Ga₂Al₄N₃As₃ (space group #8); PBEsol; mean atomic volume 16.0 Å³ per atom
CsZn4BiAs2 (space group P4/mmm), +1% uniaxial strain along [001]; r2SCAN; avg. transverse strain ε_T -0.192 %
PtPbSe (space group Pca21); HSE06; calculated bandgap 0.00 eV
D022 TaNi3 (space group I4/mmm), -3.6% biaxial strain in the (001) plane, other dimensions held; HSE06; softest optical mode frequency at q = 0 (negative if unstable) 173.8 cm^-1
ordered Mg₀.₅Zn₀.₅O (space group #12), -2% strain applied along the [010] axis; r2SCAN; maximum first-shell Mg–neighbour separation r_max 2.128 Å; avg. transverse strain ε_T 0.515 %
manganese aluminum (space group #221), (110) plane strained biaxially by +1.6%, remaining dimensions unchanged; PBEsol (remark: without LO-TO splitting); highest phonon wavenumber at q = 0 (without LO–TO splitting) 338 cm^-1
VS (space group Pnma), +0.75% shear strain between [001] and [100]; PET-OMAD-S (machine-learned potential); softest optical mode frequency at q = 0 (negative if unstable) 147.4 cm^-1
Ta₄SbC₂As (space group #187); r2SCAN; mean atomic volume 15.0 Å³ per atom